Calculated properties

Q: What does PBEsol + SOC give for tetragonal Bi$_3$In$_5$ (I4/mcm)?
A: The highest phonon energy is 13 meV.

Task: estimate the PBEsol + SOC result for tetragonal IrCaSi$_3$ (I4mm).
Answer: highest phonon energy 55 meV

Task: estimate the r²SCAN result for ZrIn3 (I4/mmm).
Answer: highest phonon energy 24 meV

Q: What does PBEsol on HSE06 bands + SOC give for electron transport in cubic ordered Mg$_{0.125}$Cd$_{0.875}$Te (F-43m)?
A: The highest phonon energy is 31 meV.

Task: estimate the PBEsol + SOC result for AuCu3-type Sn$_3$La.
Answer: highest phonon energy 18 meV

Q: What does r²SCAN give for hexagonal Ru$_6$Nb$_7$B$_8$ (P6/m)?
A: The highest phonon energy is 85 meV.

Q: What does r²SCAN give for orthorhombic Ga$_3$PtBa$_4$ (Pmm2)?
A: The highest phonon energy is 24 meV.

Task: estimate the r²SCAN result for tetragonal Ni$_2$CaAs$_2$ (I4/mmm).
Answer: highest phonon energy 30 meV

Q: What does PBEsol on HSE06 bands give for free holes in orthorhombic GeS (Pnma)?
A: The highest phonon energy is 41 meV.

Q: What does r²SCAN give for orthorhombic AgSr (Pnma)?
A: The highest phonon energy is 15 meV.

Task: estimate the r²SCAN result for tetragonal Co$_2$PrB$_2$ (I4/mmm).
Answer: highest phonon energy 80 meV

Task: estimate the r²SCAN result for HfTe3 (P21/m).
Answer: highest phonon energy 25 meV

Task: estimate the r²SCAN result for tetragonal SnMgDy (I4/mmm).
Answer: highest phonon energy 36 meV

Task: estimate the r²SCAN result for rock-salt TiC.
Answer: highest phonon energy 92 meV

Q: What does r²SCAN give for antifluorite Rh$_2$P?
A: The highest phonon energy is 52 meV.

Q: What does r²SCAN give for orthorhombic Ga$_2$CuSc (Cmcm)?
A: The highest phonon energy is 33 meV.

Q: What does GGA-PBEsol give for Sc5Co4Si10 (P4/mbm)?
A: The highest phonon energy is 62 meV.

Q: What does PBEsol on HSE06 bands give for electrons in ScAlN2 (Pmc21) (remark: Along at least one direction, the mobility isn't converged; The power factor isn't converged with the carriers' mesh of wavevectors)?
A: The highest phonon energy is 107 meV.

Q: What does PBEsol + SOC give for tetragonal IrLaAs (I4$_1$md)?
A: The highest phonon energy is 31 meV.

Task: estimate the PBEsol + SOC result for cubic Ga$_{12}$PtY$_4$ (Im-3m).
Answer: highest phonon energy 28 meV

Task: estimate the PBEsol + SOC result for AlB2-type TaB$_2$.
Answer: highest phonon energy 100 meV

Task: estimate the r²SCAN result for hexagonal Al$_3$Ga$_2$Ba$_3$ (P6$_3$/mmc).
Answer: highest phonon energy 34 meV

Q: What does PBEsol on HSE06 bands give for electron transport in cubic ZnSe?
A: The highest phonon energy is 31 meV.

Q: What does r²SCAN give for rhombohedral Al$_4$NiYGe$_2$ (R-3m)?
A: The highest phonon energy is 46 meV.

Task: estimate the r²SCAN result for D03 WTa$_3$.
Answer: highest phonon energy 22 meV

Task: estimate the PBEsol + SOC result for tetragonal Ta$_2$Se (P4/nmm).
Answer: highest phonon energy 27 meV

Q: What does r²SCAN give for tetragonal SnGaRh$_4$Mg$_2$ (P4/mmm)?
A: The highest phonon energy is 42 meV.

Q: What does PBEsol + SOC give for LaRhSn (P-62m)?
A: The highest phonon energy is 24 meV.

Task: estimate the r²SCAN result for SrCaN (C2/m).
Answer: highest phonon energy 56 meV

Q: What does PBEsol + SOC give for C15b Laves phase SnCu$_4$Mg?
A: The highest phonon energy is 39 meV.

Q: What does r²SCAN give for HP-SnPdLa?
A: The highest phonon energy is 21 meV.

Task: estimate the PBEsol + SOC result for orthorhombic IrPtBa$_2$N$_2$ (Pmmm).
Answer: highest phonon energy 110 meV